Compound  Space group  Method  Remark  Result
hexagonal Al1 C2 Ru1 Ti4  No. 187  DFT-r2SCAN  doubtful  ab-plane electron-phonon resistivity at 300 K 60.72 μΩ-cm; c-axis ρ$_e$-ph at 300 K 81.04 μΩ-cm; total EPC strength λ 0.680; electronic mean free path ℓ at 300 K 2.747 nm
tetragonal Au1 Mg1 Pd1  No. 107  DFT-r2SCAN  -  formation energy from the elements -0.53 eV/atom
rhombohedral ordered In$_{0.6}$Ga$_{0.4}$As$_{0.2}$Sb$_{0.8}$  No. 160  DFT (LDA)  -  minimum optical phonon frequency ω$_{min}$ at the Γ point (imaginary modes negative) 26.76 1/cm
tetragonal Al6 Co1 Pt4 Rh1  No. 139  DFT-r2SCAN  -  ρ$_{calc}$ 11.06 g/cm3; ⟨d$_{NN}$⟩ 2.548 Å; a-axis lattice constant 4.061 Å; lattice parameter c 20.11 Å; ⟨d⟩ from the Co site to its 8 NNs 2.528 Å